Calculated properties

| Formula | Space group | Method | Remark | Energy of mixing from Y4Au3Zn and Y4Cu3Zn in the P4/mmm structure [meV/atom] |
|---|---|---|---|---|
| Y8CuAu5Zn2 | I4/mmm | BEEF-vdW | doubtful: it includes the strain energy of another functional's geometry | -0.306 |